formula, case, method, remark, ⁶⁷Zn quadrupolar coupling constant C_Q [MHz], quadrupolar asymmetry parameter η_Q
amorphous InGaZnO4 (cooled at 270 K/ps), "Zn atom (with a share of the trapped electrons; neighbours O at 1.97, 2.26, 2.29 and 2.47 Å; nearest metal In at 2.60 Å; 1.82 Å from the defect) at an O vacancy (charge 0; the missing O was bonded to 2 In, 1 Ga and 1 Zn; nearest metals Zn at 1.8 Å, In at 1.9 Å, In at 2.7 Å, Ga at 3.3 Å and Ga at 3.5 Å)", r²SCAN, such values missed their lab check; a learned potential made the glass; includes a lasting rearrangement of the glass, -21.2, 0.46